{"compound": "vdW bilayer of In2S3 with α-In2Se3-type layers stacked AbBcA BaCcB and their four-coordinate sides pointing away from each other", "system": "2 GPa pressure applied perpendicular to the layers, first letter is the lowest site, anion sites in capitals", "method": "HSE06 on r2SCAN+rVV10 geometries", "remark": "not checked against measurements; a layer's own planes slip at some shifts, so it may keep its form only by symmetry", "theoretical VBM–CBM gap [eV]": 1.7}
{"compound": "wurtzite AlN with Mg on 25% of the cation sites and Zr on 25% of the cation sites, with the dopants filling whole columns along c", "system": "stress-free, Al24Mg12Zr12N48 cell", "method": "HSE06 on r2SCAN+rVV10 geometries", "remark": "this method missed its lab check", "theoretical VBM–CBM gap (counting any defect levels) [eV]": 3.7}
{"compound": "rock salt Zn0.67Mg0.33O with Se on 4.17% of the anion sites", "system": "zero stress, one Zn32Mg16O46Se2 special quasirandom structure (SQS)", "method": "r2SCAN", "remark": "the same calculation in HSE06 missed its lab check", "theoretical VBM–CBM gap (counting any defect levels) [eV]": 2.0}
{"compound": "polar orthorhombic (Pca21) HfO2 with Lu on 6.25% of the cation sites and compensating vacancies on 1.56% of the O sites", "system": "in-plane lattice fixed to the polar phase's (001) plane at -2% biaxial strain, most stable orientation of this phase, one Hf30Lu2O63 special quasirandom structure", "method": "r2SCAN+rVV10", "remark": "not checked against measurements", "theoretical VBM–CBM gap (counting any defect levels) [eV]": 3.8}
{"compound": "tetragonal (P42/nmc) ZrO2:Ho with Ho at a cation-site fraction of 6.25% and compensating V_O at an O-site fraction of 1.56%", "system": "zero stress, one Zr30Ho2O63 special quasirandom structure (SQS)", "method": "HSE06", "remark": "not checked against measurements; 4f levels left out", "theoretical VBM–CBM gap (counting any defect levels) [eV]": 5.7}
{"compound": "bilayer of HfSSe (S-Hf-Se from the bottom) in AbC BcA stacking", "system": "anion positions in capital letters, lowest atomic plane first", "method": "HSE06 on r2SCAN+rVV10 geometries", "remark": "not checked against measurements", "theoretical VBM–CBM gap [eV]": 1.4}
{"compound": "Na/B co-doped rocksalt ZnO with 4.17% Na and 4.17% B on the cation sites", "system": "zero stress, one Zn44Na2B2O48 special quasirandom structure (SQS)", "method": "HSE06 on r2SCAN+rVV10 geometries", "remark": "this method missed its lab check", "theoretical VBM–CBM gap (counting any defect levels) [eV]": 2.9}
{"compound": "Mg,W co-doped antipolar orthorhombic Pbca Hf0.5Zr0.5O2 with 3.12% Mg and 3.12% W on the cation sites", "system": "zero stress, one Hf15Zr15MgWO64 special quasirandom structure (SQS)", "method": "r2SCAN+rVV10", "remark": "not checked against measurements", "theoretical VBM–CBM gap (counting any defect levels) [eV]": 2.9}
{"compound": "Zn and Ge co-doped wurtzite GaN (8.33% and 8.33% of cation sites, respectively)", "system": "stress-free, single Ga40Zn4Ge4N48 special quasirandom structure, collective polarization reversal through the hexagonal-BN-like intermediate", "method": "HSE06 on r2SCAN+rVV10 geometries", "theoretical VBM–CBM gap (at the transition state) [eV]": 2.4}
{"compound": "monoclinic Hf0.5Zr0.5O2 (P21/c) with uncompensated O vacancies on 1.56% of O sites", "system": "in-plane lattice fixed to the polar phase's (001) plane at +2% biaxial strain, most stable orientation of this phase, one Hf16Zr16O63 special quasirandom structure", "method": "HSE06 on r2SCAN+rVV10 geometries", "remark": "not checked against measurements", "theoretical VBM–CBM gap (counting any defect levels) [eV]": 2.4}
{"compound": "vdW bilayer of Al2Se3 with α-In2Se3-type layers stacked AbBcA BaCcB and their four-coordinate sides pointing away from each other", "system": "anion positions in capital letters, lowest atomic plane first", "method": "HSE06 on r2SCAN+rVV10 geometries", "remark": "not checked against measurements", "theoretical VBM–CBM gap [eV]": 2.3}